Simulation summary

- gas-phase dissociation Ag(dmae) → Ag + dmae, dmae: 2-dimethylaminoethoxo: CCSD(T)//ωB97X-D3(BJ) (remark: not checked against measurements) 0 K bond dissociation energy 2.35 eV